DFT results

At the BLYP level, monoclinic Cs2PbZn2Se4 in C2/m shows a computed bandgap energy of 1.39 eV.
At the HSE06 level, rhombohedral Na4BaSb2 in R-3m (on the lattice of Na4BaAs2) shows a computed bandgap energy of 1.53 eV.
According to PBEsol, orthorhombic V2MoO8 in Cmm2 (-1% uniaxial strain along [100]) has a computed bandgap energy of 0.89 eV.
Measurements on unstrained CdSe (sphalerite, F-43m) find a band gap of 1.7 eV (300 K, direct). According to HSE06, sphalerite-type CdSe (+3% uniaxial strain along [110], other dimensions held) has a computed bandgap energy of 1.35 eV.
According to HSEsol, Ni4Au in C2/m has a computed bandgap energy of 0.00 eV.
According to HISS, monoclinic ordered Sr0.5Ca0.5Bi2O4 in Cm has a computed bandgap energy of 4.24 eV.
At the r2SCAN level, monoclinic NbWS4 in P2/m shows a computed bandgap energy of 0.00 eV.
According to HISS, rhombohedral ordered NaSn0.5Ge0.5I3 in R3 (remark: doubtful: this method may have relaxed the cell to another structure than the given one) has a computed bandgap energy of 2.79 eV.
According to HSE06, tetragonal ordered KLiS0.5Se0.5 in P4mm has a computed bandgap energy of 3.82 eV.
At the r²SCAN0 level, CsRbHfCl4Br2 in I-4m2 shows a computed bandgap energy of 5.94 eV.
According to HSE06, hexagonal TiRh2 in P6_3/mmc has a computed bandgap energy of 0.00 eV.
At the HSE06+D3(BJ) level, orthorhombic AuF2 in Cmce (-1% uniaxial strain along [001]) shows a computed bandgap energy of 0.00 eV.
When Li2CdSnSe4 (orthorhombic) is measured, the band gap is 2.2 eV. According to HISS, tetragonal Li2CdSnSe4 in I-42m has a computed bandgap energy of 2.66 eV.
At the GLLB-SC level, PbZn3SSe3 in Pmm2 shows a computed bandgap energy of 1.40 eV.
At the HISS level, rhombohedral PbZn4Se3Te2 in R3m shows a computed bandgap energy of 0.48 eV.
According to MN15-L, BaSrS2O8 in R-3 (at 15 GPa) has a computed bandgap energy of 7.58 eV.
According to HSE12, tetragonal NbCoIrSi2 in I-4m2 has a computed bandgap energy of 0.00 eV.
At the HSE06 level, SrSn4Se3S2 in Immm shows a computed bandgap energy of 0.57 eV.
At the vdW-DF3-opt1 level, monoclinic CsNaZnO2 in C2/c shows a computed bandgap energy of 2.28 eV.
At the vdW-DF-cx level, D022 VAl3 in I4/mmm shows a computed bandgap energy of 0.00 eV.
At the HSE03+SOC level, hexagonal LaNi2Ag3 in P6/mmm shows a computed bandgap energy of 0.00 eV.
According to HISS, hexagonal CoSnO2 in P6_3/mmc has a computed bandgap energy of 0.00 eV.
In experiments on unstrained MgSe (zincblende, F-43m), the band gap is 4.0 eV. At the HSE06 level, MgSe in P42/mnm (+1.6% biaxial strain in the (100) plane, other dimensions held) shows a computed bandgap energy of 3.47 eV.
At the r²SCAN+D3(BJ) level, trigonal ScAlWO6 in P-31c shows a computed bandgap energy of 3.33 eV.
As measured, unstrained MoGe2 (phase not stated) has a band gap of 0 eV (metallic, no gap). According to PBEsol, β-MoGe2 (+3% shear strain between [001] and [100]) has a computed bandgap energy of 0.00 eV.
According to PBEsol+D3(BJ), GaAl5Sb3As3 in P3m1 has a computed bandgap energy of 0.00 eV.
According to HSE06, cubic Ti3TaO in Pm-3m has a computed bandgap energy of 0.00 eV.
According to HSE06, tetragonal VPd7 in I4/mmm (+2% uniaxial strain along [110], other dimensions held) has a computed bandgap energy of 0.00 eV.
At the r2SCAN level, monoclinic Cu2HgSiSeS2Te in Cm (-1.5% uniaxial strain along [100]) shows a computed bandgap energy of 0.46 eV.
According to HSE06, tetragonal YMn2Ga2C in P4/mmm (-2% uniaxial strain along [100]) has a computed bandgap energy of 0.00 eV.
According to HSE06, AgCuAl2 in I4/mmm has a computed bandgap energy of 0.00 eV.
According to HISS+SOC, trigonal Sb3AlN3P in P3m1 (on the lattice of In3AlN3P) has a computed bandgap energy of 0.00 eV.